Calculations on phosphorus atom in place of scandium at the Σ5 [001](310) symmetric tilt grain boundary in L12 Al3Sc (one solute atom per 1.06 nm²) with GGA-PBEsol (remark: not checked against measurements; the solute relaxes over 1 Å off that site) yield a min E_seg vs. substitutional solute in bulk Al3Sc (E_seg < 0: segregation favored) of -1.48 eV.